Calculated properties

With r2SCAN, we obtain for CaLaRh2N2 (space group P-4m2) an unscreened plasma energy of the conduction electrons of 4.73 eV, a minimum unscreened ħω_p over polarizations of 0.96 eV, an energy of the lowest plasmon mode of 12.28 eV, a solar absorptance at zero transmittance of 44 %, a VLT (10 nm film) of 33 % and an energy width ΔE of the hyperbolic window of 0.10 eV.